According to r2SCAN, an O atom (bonded to 3 In and 1 Ga; 2.94 Å from the defect) at an O vacancy holding two H (charge +2; as one H on metal and a hydroxyl; the missing O was bonded to 3 In; nearest metals In at 1.8 Å, In at 2.2 Å, In at 2.3 Å, In at 3.7 Å and In at 3.7 Å) in amorphous In-Ga oxide (In:Ga = 3:1) (remark: not checked against measurements; a learned potential made the glass; without the cell's charged background, about 0.2 eV higher per unit of positive charge; with the core hole its sign may differ) has an initial-state O 1s binding-energy shift (relative to its element's mean in the defect-free film) of 0.10 eV and an initial-state O 1s binding-energy shift (relative to the same atom without the defect) of 0.03 eV.